According to PET-OMAD-S (machine-learned potential), orthorhombic InSc2Al2N5 [No. 44] has a formation energy of -1.24 eV/atom. At the r2SCAN level, tetragonal Cs2AgCl7 [No. 139] shows a mean electron effective mass of 0.56 m_e. According to HISS, cubic TiCr2 [No. 227] has a computed band gap of 0.00 eV. At the HSE06 level, tetragonal HfTiSi [No. 129] (remark: doubtful: it includes the strain energy of another functional's geometry) shows a formation energy of -0.78 eV/atom. According to SCAN0, orthorhombic MgPb2S2Se [No. 71] has a computed band gap of 1.72 eV. At the vdW-DF3-opt1 level, monoclinic Hf2SnS6 [No. 12] shows a formation energy of -1.30 eV/atom. At the HSE06 level, orthorhombic NaBiHf2O6 [No. 44] (+2% uniaxial strain along [001], other dimensions held) shows a computed smallest direct gap of 4.812 eV, an energy relative to the unstrained cell of 3.035 meV/atom and a uniaxial stress, positive in tension of 3.636 GPa. At the PBEsol level, tetragonal CaCo2SiSb [No. 107] (-1.2% biaxial strain in the (001) plane) shows a lowest optical phonon at the zone centre (negative if imaginary) of 152.0 cm⁻¹. According to MACE-MPA-0 (machine-learned potential), Ba2Sc2Ag2SeS5 [Cm] has a volume of 24.0 Å³/atom. At the PBEsol level, orthorhombic calcium peroxide [No. 71] (-1.5% biaxial strain in the (100) plane) shows a lowest optical phonon at the zone centre (negative if imaginary) of 219.1 cm⁻¹, a mean lattice thermal conductivity at 300 K of 14.49 W/(m K) and a mean lattice thermal conductivity at 300 K with a single isotope of each element of 14.63 W/(m K). At the rVV10 level, Te2Se [P63mc] (at 3 GPa) shows a volume of 29.4 Å³/atom. At the r2SCAN level, orthorhombic Hf6Nb2VIn3 [No. 65] (remark: doubtful) shows a formation energy of -0.19 eV/atom.